{"formula": "isolated slab with 6 metal-atom layers built from bulk P21/c HfO2 in the (001) orientation", "case": "2×1, no adsorbates, 1 Mg_Hf + 1 V_O / 53 Å², dopants in the outermost cation layer", "xc": "LDA on r2SCAN+rVV10 geometries", "remark": "not checked against measurements", "solution energy of Mg taking up rock-salt MgO and giving off monoclinic HfO2 [eV per Mg]": -0.315, "change in E_vac(dopant side) − E_vac(far side) due to doping [eV]": -0.53}
{"formula": "clean Re(0001)", "case": "ordered monolayer of the amine C10H6F17N (R-NH2 → RNH2*, R = 1H,1H,2H,2H-perfluorodecyl), coverage 2.54 molecules nm⁻², 1 per surface cell", "xc": "BEEF-vdW on rev-vdW-DF2 geometries", "remark": "not checked against measurements", "reaction energy per molecule relative to the uncoated surface and gas-phase molecules (negative = favorable) [eV]": -1.66, "bare-surface work function Φ_0 [eV]": 5.22}
{"formula": "orthorhombic C1 N4 Si2", "sg": "Aea2", "case": "point defect Li_Si", "xc": "r2SCAN with HSE06 band edges + a polaron self-interaction correction", "remark": "an unsure finite-size correction", "ZPL (e⁻ capture at q = -2) [eV]": 2.36, "lattice relaxation energy for electron capture by the -2 charge state [eV]": 0.79, "mean energy of the phonons coupled to electron capture by a center of charge -2 [meV]": 111, "lower bound on the electron–phonon coupling strength (Huang–Rhys S) for electron capture at defect charge -2": 7.1, "classical barrier for nonradiative electron capture in the -2 charge state [eV]": 0.78, "emission FWHM at 300 K for electron capture in charge state -2 [eV]": 0.71}
{"formula": "wurtzite GaN", "sg": "P63mc", "case": "Cd on Ga's site next to interstitial Ga, charge +1, spin 1/2, about Cs symmetry, nucleus: N with 4 Ga at 1.94 to 1.97 Å, 2.79 Å from the atom with the most spin", "xc": "r2SCAN on HSE06 geometries", "remark": "this charge is never the stable one; in a test radical the isotropic part was over 25% off the all-electron value", "isotropic part of the nitrogen-14 hyperfine tensor [MHz]": 30.5, "nitrogen-14 anisotropic hyperfine parameter (A∥ − a)/2 [MHz]": 3.01}